Calculated properties

CsInTe in Pnma / r2SCAN+rVV10 / magnetization M 0.00 μB per atom
Ba<sub>2</sub>LiNa<sub>6</sub> in C2/m / r2SCAN+rVV10 (remark: the magnetic order is undecided) / magnetization M 0.06 μB per atom
Ge<sub>2</sub>Pt<sub>7</sub>Tb in I4/mmm / r2SCAN (remark: 4f moments left out) / magnetization M 0.00 μB per atom
CaO<sub>9</sub>V<sub>4</sub> in P4/n / r2SCAN+U (remark: the magnetic order is undecided) / magnetization M 0.00 μB per atom
AgFSrTe in P4/nmm / r2SCAN / magnetization M 0.00 μB per atom
PaZr<sub>2</sub> in P6/mmm / r2SCAN+rVV10 (remark: the magnetic order is undecided) / magnetization M 0.00 μB per atom
MnO<sub>32</sub>Sr<sub>16</sub>V<sub>7</sub> in C2/m / r2SCAN+U (remark: the magnetic order is undecided) / magnetization M 0.18 μB per atom
CuRuO4 in Pnc2 / r2SCAN / magnetization M 0.00 μB per atom
BMgNaO<sub>3</sub> in C2/m / r2SCAN / magnetization M 0.00 μB per atom
Al<sub>7</sub>CuSr<sub>2</sub> in P-4m2 / revTPSS / magnetization M 0.00 μB per atom
In2SbP in I-42d / HSE06+D3 / magnetization M 0.00 μB per atom
ordered CaTe<sub>0.75</sub>S<sub>0.25</sub> in P-43m / r2SCAN+rVV10 / magnetization M 0.00 μB per atom
ErRbTe<sub>2</sub> in R-3m / r2SCAN+rVV10 (remark: 4f moments left out) / magnetization M 0.00 μB per atom
Bi<sub>3</sub>LaTe<sub>6</sub> in R3m / r2SCAN+rVV10 / magnetization M 0.00 μB per atom
AsC<sub>2</sub>Ti<sub>3</sub> in P6<sub>3</sub>/mmc / PBEsol / magnetization M 0.00 μB per atom
CoCr<sub>4</sub>O<sub>32</sub>P<sub>8</sub>Sn<sub>3</sub> in Cm / r2SCAN+U (remark: the magnetic order is undecided) / magnetization M 0.23 μB per atom